Simulation summary

r²SCAN+rVV10 gives SrLaAsO (space group Pmc2_1) a nearest neighbours (La–O) of 2.32 Å, a nearest neighbours (Sr–O) of 2.45 Å and a nearest neighbours (Sr–As) of 3.10 Å. r²SCAN+rVV10 gives RbCuZrSe3 (space group P2_1/m) a nearest neighbours (Cu–Se) of 2.42 Å, a nearest neighbours (Zr–Se) of 2.61 Å and a nearest neighbours (Rb–Se) of 3.38 Å. r²SCAN+U gives Sr2TaWO6 (space group Fm-3m) a nearest neighbours (Ta–O) of 1.97 Å, a nearest neighbours (W–O) of 2.08 Å and a nearest neighbours (Sr–O) of 2.86 Å. r2SCAN meta-GGA predicts that HoPd2Si (space group Pnma) has a nearest neighbours (Pd–Si) of 2.47 Å and a nearest neighbours (Ho–Pd) of 2.95 Å. r2SCAN meta-GGA gives EuPaP2 (space group R-3m) a nearest neighbours (Pa–P) of 2.81 Å and a nearest neighbours (Eu–P) of 2.97 Å. r2SCAN meta-GGA predicts that Hf2MnAu (space group P4/mmm) has a nearest neighbours (Hf–Mn) of 2.84 Å and a nearest neighbours (Hf–Au) of 2.95 Å. r²SCAN+rVV10 gives NbTeBr3 (space group P2/c) a nearest neighbours (Nb–Br) of 2.55 Å and a nearest neighbours (Te–Te) of 2.69 Å. r2SCAN meta-GGA gives Ti3Zn2Ga (space group Cmmm) a nearest neighbours (Ti–Zn) of 2.77 Å and a nearest neighbours (Ti–Ga) of 2.79 Å.